DFT results

* zirconium molybdenum titanium silicide Zr$_{2}$MoTiSi$_{4}$ in Pm, no. 6: PBEsol Debye temperature from elastic wave velocities 534.0 K
* MgScAg4 in F-43m: WC electronic density of states near the Fermi level (within about 0.4 eV) 0.560 states/eV per atom
* NbCoIrSi2 in I-4m2: r2SCAN electronic density of states near the Fermi level (within about 0.2 eV) 0.401 states/eV per atom
* AuClIRb in R3m, no. 160: HSE06 calculated bandgap 4.32 eV
* intermetallic Ca$_{2}$Ni$_{3}$Au in R$\bar{3}$m, no. 166: vdW-DF-C09 electronic density of states near the Fermi level (within about 0.2 eV) 0.819 states/eV per atom
* rubidium silver rhodium fluoride RbAg$_{2}$RhF$_{6}$ in R$\bar{3}$, no. 148, -0.8% equibiaxial strain in (11$\bar{2}$0): PBEsol total energy per atom referenced to zero strain 0.271 meV atom⁻¹, average in-plane normal stress (+ tensile, − compressive) -0.330 GPa
* InAlMo2O8 in P-3m1, -0.5% biaxial strain in the (0001) plane: PBEsol calculated bandgap 3.17 eV
* lithium indium sulfide LiInS$_{2}$ in P3m1, no. 156: AM05 formation energy from the elements -0.90 eV per atom